DFT results

Task: estimate the rev-vdW-DF2 result for the surface reaction cyclo[CCHCHCHCH](a) → CHCHCHCHC(a) on the Pt(111) facet (remark: not checked against measurements).
Answer: reaction energy (each species adsorbed separately) -0.52 eV

Task: estimate the result of a collision-limit estimate on PBE0-D3(BJ) with Lindemann falloff for the gas-phase reaction CH3CH2N(CH3)CH3 → N(CH3)2 + C2H5 (remark: not checked against measurements).
Answer: log10 of an upper bound on the rate constant in s⁻¹ (300 °C, in 100 Pa of N2) -7.7

Task: estimate the HSE06 on r²SCAN geometries result for an O atom (bonded to 2 In and 2 Ga; 2.75 Å from the defect) at an O vacancy holding one H (charge +1; as H on metal; the missing O was bonded to 2 In and 1 Ga; nearest metals Ga at 1.7 Å, In at 2.4 Å, In at 2.6 Å, In at 3.3 Å and In at 3.6 Å) in amorphous oxide with a metal composition of In:Ga:Zn = 4:1:1 (remark: such values missed their lab check; a learned potential made the glass).
Answer: quadrupole coupling C_Q of ¹⁷O -1.27 MHz

Task: estimate the RPBE//r²SCAN+rVV10 result for the etch step (*Si)SiF3 + Br(g) → *Si• + SiBrF3(g) (Br• breaking the last Si-Si back bond; once the site has reacted with 2 F2) on Si(111) covered by 1 ML F (one per top Si atom) (1.15 nm^2 surface supercell) (remark: r2SCAN+rVV10 missed its lab check on barriers; an adsorbed atom starts beneath the surface; semilocal DFT tends to lower or remove radicals' barriers).
Answer: activation barrier (from the adsorbed state) 0.40 eV, reverse barrier (from the adsorbed products) 3.02 eV and overall barrier (largest rise from any state to a later one, desorption included) 0.46 eV

Task: estimate the transition-state theory on r²SCAN+rVV10 result for the etch step Cl2(g) → Cl (on a further Ge) + Cl (on the site's own Ge), with the surface's Ge-Ge and Ge-Ge parted, and Ge-H formed (the first reaction of Cl2 near the Ge-Ge chain bond of (*Ge)(*GeH)2GeH) on Ge(110) with a monolayer of H (one on each outermost Ge atom) (supercell cross-section 1.36 nm²) (remark: this method missed its lab check on barriers; a lower path may exist; another bond may react more easily).
Answer: log10 of the rate of crossing the barrier in s⁻¹ (from the gas at 1 Torr, per free site, 25 °C) -5.7, log10 of the rate of crossing the barrier in s⁻¹ (from the gas at 1 Torr, per free site, 250 °C) -1.7, log10 of the rate of crossing the barrier in s⁻¹ (from the gas at 1 Torr, per free site, 600 °C) 0.6, log10 of the rate constant of crossing the barrier in s⁻¹ (from the adsorbed state, 25 °C) 0.5, log10 of the rate constant of crossing the barrier in s⁻¹ (from the adsorbed state, 250 °C) 5.9 and log10 of the rate constant of crossing the barrier in s⁻¹ (from the adsorbed state, 600 °C) 8.8

Q: What does transition-state theory on r²SCAN+rVV10 give for one hydrogen atom adsorbed on a 1T-phase ZrS2 monolayer (remark: this method missed its lab check on barriers; may depend on the cell and k-mesh)?
A: The rate per path of hopping in the easiest direction (25 °C) is 11000 s⁻¹, the rate per path of hopping in the easiest direction (100 °C) is 650000 s⁻¹, the rate per path of hopping in the easiest direction (250 °C) is 7.2e+07 s⁻¹ and the rate per path of hopping in the easiest direction (400 °C) is 1e+09 s⁻¹.

Task: estimate the rev-vdW-DF2 result for a bilayer of GaSe-type GaInS2 (S-In-Ga-S from the bottom) on HfSe2 in AbC AbbA stacking (stacking written from the bottom layer up, anion sites capitalized, lattice mismatch fully accommodated by strain) (remark: not checked against measurements; sensitive to the choice of valence shells).
Answer: interlayer spacing between the facing atomic planes 2.985 Å

Q: What does rev-vdW-DF2 give for an ordered monolayer of the carboxylic acid C12H24O3 (R-COOH → RCOO* + ½ H2, R = 11-hydroxyundecyl) on clean NiAl(110) (remark: this kind of calculation missed its lab check)?
A: The packing density with the lowest energy per molecule (out of 3.46 and 4.33) is 4.33 molecules/nm².